DFT results

r²SCAN predicts that w-Zn0.67Mg0.33O with Li at 8.33% of the metal sites and charge-balancing vacancies at 4.17% of the O sites (unstressed, one Zn28Mg16Li4O46 SQS, uniform polarity inversion across the flat-layer hexagonal state) (remark: not checked against measurements) has a polarisation switching barrier of 44.9 meV per formula unit, an energy difference between the reversed and initial states at fixed dopant positions of 11.0 meV per formula unit and a spontaneous polarisation along c, taken as half the switched charge of 73.7 μC/cm².
r²SCAN gives polar o-HfO2 with 12.5% of the cations replaced by La and 3.12% of the O sites left vacant as compensation ((111) layer under equibiaxial strain of 0%, one Hf28La4O62 special quasi-random cell, domain-wall-free switching through Pbcm with oxygen displaced across the cation layers) (remark: not checked against measurements; includes an atom's hop to another site) a polarisation switching barrier of 191.4 meV per formula unit, an energy difference between the reversed and initial states at fixed dopant positions of 52.8 meV per formula unit and a spontaneous polarisation along c, taken as half the switched charge of 74.6 μC/cm².
LDA predicts that La,W-codoped polar orthorhombic ZrO2 (Pca2₁) with 6.25% La and 3.12% W on the cation sites (stress-free, one SQS (Zr29La2WO64), homogeneous switching, polar layers become spacers and spacers become polar) (remark: not checked against measurements) has a polarisation switching barrier of 25.3 meV per formula unit, an energy difference between the reversed and initial states at fixed dopant positions of 1.8 meV per formula unit and a spontaneous polarisation along c, taken as half the switched charge of 54.1 μC/cm².
r²SCAN gives Si-doped wurtzite AlN with Si on 6.25% of cation sites and charge-compensating vacancies on 2.08% of cation sites ((0001) film, +2% biaxial strain, one Al44Si3N48 SQS, lowest-barrier unconstrained switching path found, 48 f.u.) (remark: not checked against measurements) a polarisation switching barrier of 63.1 meV per formula unit.
r²SCAN predicts that wz-GaN:Li,Ta with 16.7% Li and 16.7% Ta as percentages of all cation sites (zero stress, single Ga32Li8Ta8N48 SQS, lowest-energy unconstrained switching path found, 48 f.u. reversed) (remark: not checked against measurements) has a polarisation switching barrier of 62.4 meV per formula unit.
LDA predicts that wz-GaN:Ca,Si with 8.33% Ca and 8.33% Si as percentages of all cation sites ((0001) layer under equibiaxial strain of -2%, one Ga40Ca4Si4N48 special quasi-random cell, domain-wall-free polarity inversion through the h-BN-like layered structure) (remark: not checked against measurements) has a polarisation switching barrier of 626.0 meV per formula unit, an energy difference between the reversed and initial states at fixed dopant positions of -0.4 meV per formula unit and a spontaneous polarisation along c, taken as half the switched charge of 143.2 μC/cm².
GGA-PBEsol predicts that Y,Nb-codoped polar orthorhombic HfO2 (Pca2₁) with 6.25% Y and 6.25% Nb on the cation sites ((001) epitaxial film, biaxial strain of -2%, alloy modelled by one Hf28Y2Nb2O64 SQS, spatially uniform switching via a tetragonal structure) (remark: not checked against measurements) has a polarisation switching barrier of 63.6 meV per formula unit, an energy difference between the reversed and initial states at fixed dopant positions of -3.5 meV per formula unit and a spontaneous polarisation along c, taken as half the switched charge of 60.1 μC/cm².
HSE06 on r2SCAN+rVV10 geometries predicts that polar o-Hf0.75Zr0.25O2 with 3.12% of the cations replaced by Mg and 1.56% of the O sites left vacant as compensation (zero stress, one Hf23Zr8MgO63 SQS supercell, coherent switching, oxygen moving across the cation planes, Pbcm pathway) (remark: not checked against measurements) has a polarisation switching barrier of 177.8 meV per formula unit.
GGA-PBEsol predicts that Al0.67Sc0.33N:P (wurtzite, 2.08% of anion sites substituted) (unstressed, one Al32Sc16PN47 SQS, uniform polarity inversion across the flat-layer hexagonal state) (remark: not checked against measurements) has a polarisation switching barrier of 82.0 meV per formula unit, an energy difference between the reversed and initial states at fixed dopant positions of 11.0 meV per formula unit and a spontaneous polarisation along c, taken as half the switched charge of 105.0 μC/cm².
r2SCAN+rVV10 gives wurtzite-structure ZnO with 8.33% of its cation sites occupied by Be ((0001) film, +1% biaxial strain, one Zn44Be4O48 SQS, lowest-barrier unconstrained switching path found, 48 f.u.) (remark: not checked against measurements) a polarisation switching barrier of 59.7 meV per formula unit.
HSE06 on r2SCAN+rVV10 geometries gives polar orthorhombic (Pca21) ZrO2 with Sr on 6.25% of the cation sites and Nb on 12.5% of the cation sites (stress-free, one quasi-random Zr26Nb4Sr2O64 cell, uniform polarization reversal with the polar and spacer layers swapping roles) (remark: not checked against measurements) a polarisation switching barrier of 28.4 meV per formula unit.
GGA-PBEsol predicts that polar orthorhombic (Pca21) Hf0.5Zr0.5O2 with Ce on 12.5% of the cation sites ((001) film at 0% biaxial strain, one quasi-random Hf14Zr14Ce4O64 cell, uniform polarization reversal through the tetragonal structure) (remark: not checked against measurements) has a polarisation switching barrier of 38.3 meV per formula unit, an energy difference between the reversed and initial states at fixed dopant positions of 3.5 meV per formula unit and a spontaneous polarisation along c, taken as half the switched charge of 48.3 μC/cm².
HSE06 on r2SCAN+rVV10 geometries predicts that wz-AlN:Ca,Si with 16.7% Ca and 16.7% Si as percentages of all cation sites ((0001) layer under equibiaxial strain of +1%, one Al32Ca8Si8N48 special quasi-random cell, domain-wall-free polarity inversion through the h-BN-like layered structure) (remark: not checked against measurements) has a polarisation switching barrier of 425.6 meV per formula unit.
r²SCAN predicts that Y,V-codoped polar orthorhombic HfO2 (Pca2₁) with 9.38% Y and 9.38% V on the cation sites (zero stress, one Hf26Y3V3O64 SQS supercell, coherent switching, oxygen moving across the cation planes, Pbcm pathway) (remark: not checked against measurements) has a polarisation switching barrier of 140.9 meV per formula unit, an energy difference between the reversed and initial states at fixed dopant positions of 10.2 meV per formula unit and a spontaneous polarisation along c, taken as half the switched charge of 83.6 μC/cm².
r²SCAN gives polar orthorhombic (Pca21) Hf0.5Zr0.5O2 ((011) film at -1% biaxial strain, one quasi-random Hf16Zr16O64 cell, uniform polarization reversal with the polar and spacer layers swapping roles) (remark: not checked against measurements) a polarisation switching barrier of 58.6 meV per formula unit and a spontaneous polarisation along c, taken as half the switched charge of 54.1 μC/cm².
LDA predicts that polar o-Hf0.25Zr0.75O2 with 6.25% of the cations replaced by Ca and 3.12% of the O sites left vacant as compensation (stress-free, one SQS (Zr23Hf7Ca2O62), homogeneous switching, polar layers become spacers and spacers become polar) (remark: not checked against measurements) has a polarisation switching barrier of 46.9 meV per formula unit, an energy difference between the reversed and initial states at fixed dopant positions of 44.8 meV per formula unit and a spontaneous polarisation along c, taken as half the switched charge of 46.0 μC/cm².
r²SCAN gives Ca,Ta-codoped polar orthorhombic Hf0.5Zr0.5O2 (Pca2₁) with 6.25% Ca and 12.5% Ta on the cation sites (zero stress, single Hf13Zr13Ta4Ca2O64 SQS, lowest-energy unconstrained switching path found, 32 f.u. reversed) (remark: not checked against measurements) a polarisation switching barrier of 38.2 meV per formula unit.
r²SCAN gives wz-AlN:Zn,Zr with 16.7% Zn and 16.7% Zr as percentages of all cation sites ((0001) film, +3% biaxial strain, one Al32Zn8Zr8N48 SQS, lowest-barrier unconstrained switching path found, 48 f.u.) (remark: not checked against measurements) a polarisation switching barrier of 56.1 meV per formula unit.
GGA-PBEsol gives the polar Pca2₁ phase of Hf0.25Zr0.75O2 with 6.25 cat.% Si (zero stress, one Zr23Hf7Si2O64 SQS supercell, coherent switching, oxygen moving across the cation planes, Pbcm pathway) (remark: not checked against measurements; a more distorted form of the stress-free polar phase is lower) a polarisation switching barrier of 170.2 meV per formula unit, an energy difference between the reversed and initial states at fixed dopant positions of -0.6 meV per formula unit and a spontaneous polarisation along c, taken as half the switched charge of 80.8 μC/cm².
GGA-PBEsol predicts that polar orthorhombic (Pca21) HfO2 with N on 3.12% of the anion sites and compensating vacancies on 1.56% of the O sites ((111) film at +2% biaxial strain, Hf32O61N2 cell, uniform polarization reversal through the tetragonal structure) (remark: not checked against measurements; the tetragonal structure is distorted) has a polarisation switching barrier of 47.4 meV per formula unit, an energy difference between the reversed and initial states at fixed dopant positions of -1.0 meV per formula unit and a spontaneous polarisation along c, taken as half the switched charge of 45.8 μC/cm².
GGA-PBEsol gives wurtzite AlN with Zn on 8.33% of the cation sites and Zr on 8.33% of the cation sites ((0001) film at -1% biaxial strain, one quasi-random Al40Zn4Zr4N48 cell, uniform polarization reversal through the layered hexagonal structure) (remark: not checked against measurements) a polarisation switching barrier of 391.3 meV per formula unit, an energy difference between the reversed and initial states at fixed dopant positions of 2.0 meV per formula unit and a spontaneous polarisation along c, taken as half the switched charge of 129.5 μC/cm².
HSE06 on r2SCAN+rVV10 geometries gives w-GaN with Mg at 18.8% of the metal sites and charge-balancing vacancies at 6.25% of the N sites (zero stress, single Ga39Mg9N45 SQS, lowest-energy unconstrained switching path found, 48 f.u. reversed) (remark: not checked against measurements) a polarisation switching barrier of 73.6 meV per formula unit.
LDA gives polar o-Hf0.5Zr0.5O2 with 3.12% of the cations replaced by Mg and 1.56% of the O sites left vacant as compensation ((001) film, +1% biaxial strain, one Zr16Hf15MgO63 SQS, lowest-barrier unconstrained switching path found, 32 f.u.) (remark: not checked against measurements; the path passes a structure below both polar states; the saddle is unconfirmed) a polarisation switching barrier of 24.6 meV per formula unit.
r2SCAN+rVV10 gives ZrO2:Se in the polar Pca21 orthorhombic phase, 6.25% anion-site substitution (no applied stress, Zr32O60Se4 supercell, polarity inversion in 32 f.u. via the lowest-energy unconstrained route found) (remark: not checked against measurements) a polarisation switching barrier of 27.3 meV per formula unit.
r²SCAN gives wz-AlN:Mg,Zr with 16.7% Mg and 16.7% Zr as percentages of all cation sites ((0001) layer under equibiaxial strain of +1%, one Al32Mg8Zr8N48 special quasi-random cell, domain-wall-free polarity inversion through the h-BN-like layered structure) (remark: not checked against measurements) a polarisation switching barrier of 203.4 meV per formula unit, an energy difference between the reversed and initial states at fixed dopant positions of -5.7 meV per formula unit and a spontaneous polarisation along c, taken as half the switched charge of 109.0 μC/cm².
HSE06 on r2SCAN+rVV10 geometries predicts that substoichiometric polar Pca2_1 ZrO2 with uncompensated oxygen vacancies occupying 3.12% of the O sublattice ((001) film at 0% biaxial strain, Zr32O62 cell, lowest unconstrained path found for polarization reversal in 32 formula units) (remark: not checked against measurements; a path that begins at a vacancy wasn't tried) has a polarisation switching barrier of 40.4 meV per formula unit.
GGA-PBEsol gives Y,Ta-codoped polar orthorhombic Hf0.5Zr0.5O2 (Pca2₁) with 6.25% Y and 6.25% Ta on the cation sites ((001) epitaxial film, biaxial strain of -2%, alloy modelled by one Hf14Zr14Y2Ta2O64 SQS, spatially uniform switching via a tetragonal structure) (remark: not checked against measurements) a polarisation switching barrier of 49.5 meV per formula unit, an energy difference between the reversed and initial states at fixed dopant positions of -4.2 meV per formula unit and a spontaneous polarisation along c, taken as half the switched charge of 59.5 μC/cm².
r²SCAN predicts that polar o-Hf0.5Zr0.5O2 with 6.25% of the cations replaced by Pr and 1.56% of the O sites left vacant as compensation (zero stress, single Hf15Zr15Pr2O63 SQS, lowest-energy unconstrained switching path found, 32 f.u. reversed) (remark: not checked against measurements) has a polarisation switching barrier of 47.2 meV per formula unit.
LDA predicts that polar orthorhombic (Pca21) HfO2 with Gd on 6.25% of the cation sites and compensating vacancies on 1.56% of the O sites ((111) film at +2% biaxial strain, one quasi-random Hf30Gd2O63 cell, uniform polarization reversal with oxygen crossing the cation planes, through Pbcm) (remark: not checked against measurements) has a polarisation switching barrier of 170.2 meV per formula unit, an energy difference between the reversed and initial states at fixed dopant positions of -2.6 meV per formula unit and a spontaneous polarisation along c, taken as half the switched charge of 69.7 μC/cm².
LDA gives polar orthorhombic (Pca21) Hf0.75Zr0.25O2 with Mg on 6.25% of the cation sites and compensating vacancies on 3.12% of the O sites (stress-free, one quasi-random Hf23Zr7Mg2O62 cell, uniform polarization reversal with the polar and spacer layers swapping roles) (remark: not checked against measurements) a polarisation switching barrier of 55.3 meV per formula unit, an energy difference between the reversed and initial states at fixed dopant positions of 42.1 meV per formula unit and a spontaneous polarisation along c, taken as half the switched charge of 48.1 μC/cm².
LDA gives wurtzite ZnS with Cd on 16.7% of the cation sites (stress-free, one quasi-random Zn40Cd8S48 cell, lowest unconstrained path found for polarization reversal in 48 formula units) (remark: not checked against measurements) a polarisation switching barrier of 85.2 meV per formula unit.
HSE06 on r2SCAN+rVV10 geometries gives ZrO2 (polar orthorhombic, No. 29) doped with Al on 3.12% of cation sites and H on 1.56% of anion sites (stress-free, one SQS (Zr31AlO63H), homogeneous switching, polar layers become spacers and spacers become polar) (remark: not checked against measurements) a polarisation switching barrier of 38.2 meV per formula unit.